We ran optB88-vdW//rev-vdW-DF2 on AlBr2 adsorbed on the Mo(111) surface (remark: the same calculation in rev-vdW-DF2 missed its lab check; some starts fell apart, so it may be short-lived) and found that its energy of formation from Al(s), HBr(g) and H2(g) is -5.31 eV.
When CHCHCHCHCHC adsorbed on Rh(111) is calculated with rev-vdW-DF2 (remark: this method missed its lab check), the formation energy ΔE_f with respect to gaseous CH4 and H2 is 5.13 eV.
When PtCp adsorbed on Si-terminated PtSi(011) (axes b < a < c) is calculated with rev-vdW-DF2 (remark: this method missed its lab check), the energy of formation from Pt(s), CH4(g) and H2(g) is 4.86 eV.
We ran DFT (r2SCAN) on H interstitial close to the Si(110)/SiO2 interface (0.0 Å into the Si from interface 2, bonded to 1 O at charge +1, bonded to 1 Si at charge -1, Fermi level at the VBM of Si, against H2 molecules) (remark: one site in one model; a charge may be bound only by the small cell; not checked against measurements) and found that its E_form(q = 0) is 1.41 eV.